{"compound": "monoclinic ZrO₂(1̄11) hydroxylated to 4.5 bridged OH groups/nm²", "system": "surface Zr atom (bonded to 6 O, and to O of the adsorbate; 1.6 Å below the adsorbate-free surface's top heavy atom) beside intact adsorbed CF3COOH, coverage 0.75 × 10¹⁴ cm⁻²", "method": "HSE06 ΔSCF on r²SCAN+rVV10 geometries", "remark": "its lab check passed, but had no case like this; at best metastable, as a reacted form is lower; a bond of the surface opens; less sure for a transition metal in a compound", "core-level Zr 3d5/2 binding-energy shift (relative to the substrate's own line) [eV]": 0.24}
{"compound": "La₂O₃(0001) (hexagonal, hydroxylated, 10.0 OH/nm²)", "system": "Zr atom (in C4H12N2Zr; bonded to 2 N, and to 3 O of the surface) of the adsorbed product of the step O-H* + O-Zr(NMe2)3* → (O)2Zr(NMe2)2* + HNMe2 (earlier: Zr(NMe2)4 binds at O-H and loses NMe2 as HNMe2), coverage 0.83 × 10¹⁴ cm⁻²", "method": "r²SCAN ΔSCF on r²SCAN+rVV10 geometries", "remark": "not checked against measurements; one of several forms of this termination; the surface is metastable, as it has a lower form; the product may have lower forms; a little less sure, as it converged slowly; less sure for a transition metal in a compound", "core-level Zr 3d5/2 binding-energy shift (relative to Zr bonded to 4 N in gaseous Zr(NMe2)4) [eV]": -1.50, "final-state (screening) part of the Zr 3d5/2 shift (relative to Zr bonded to 4 N in gaseous Zr(NMe2)4) [eV]": -0.63}